Computed values

r2SCAN-L run on Mg2HgZn2S5 in I-4m2 (remark: doubtful: it includes the strain energy of another functional's geometry) finished: formation energy = -1.04 eV per atom
PET-OMat-S (machine-learned potential) run on Zn-Gd compound Zn2Gd in Fd-3m, #227 finished: formation energy = -0.37 eV per atom